DFT results

GaN(10-10), with one OH on each top Ga and one H on each top N, after adsorbing 6.1 HF per nm², 0.99 nm² cell by rev-vdW-DF2//r2SCAN+rVV10 (remark: a rebuilt layer, which a real surface needn't reach) -> ΔE$_{vac}$ vs. the unmodified surface (referenced to the potential deep in the slab) -0.52 eV
originally adsorbate-free Si(111) in the (2×2) adatom/rest-atom reconstruction, with 3.9 Cl nm⁻² added by adsorption, in-plane supercell area: 1.53 nm2 by r2SCAN+rVV10 (remark: this method missed its lab check on level shifts) -> ΔE$_{vac}$ vs. the unmodified surface (referenced to the potential deep in the slab) 0.47 eV